Calculated properties

With r2SCAN+rVV10, we obtain for the (3 3 1) face of cubic GeMgRh₂ (space group Fm-3m) an E_vac − EF of 4.21 eV.
Calculations on trigonal C₄Ga₂SV₆ (space group P3m1) (non-spin-polarized) with r2SCAN yield a V/N of 11.1 Å³ per atom.